Calculated properties

crystal  space group  system  method  cleavage energy Ecl [J m-2]
ordered MoS1.25Se0.5Te0.25  Pm  isolated sheet, 3 monolayers  r²SCAN+D3(BJ)  0.49
ordered BiSbS0.5Te2.5  P2/m  isolated sheet, 2 monolayers  r²SCAN+D3(BJ)  0.33
PdTa2Te6  C2/m  isolated sheet, number of layers: 1  rVV10  0.45
ordered GeS0.25Se0.5Te0.25  Pm  isolated sheet, 3 monolayers  r²SCAN+rVV10+SOC  0.49
HfSnPtSe6  Cm  isolated sheet, 2 monolayers  MACE-MPA-0+D3(BJ) (machine-learned potential)  0.51
tolbachite (CuCl2)  -  isolated sheet, 3 monolayers  r²SCAN+D3(BJ)  0.23
ordered Hf0.5Ti0.5TaSe4  Cm  isolated sheet, 2 monolayers  r²SCAN+D3(BJ)  0.45
SnSSe  P6_3mc  isolated sheet, 3 monolayers  r²SCAN+D3(BJ)  0.30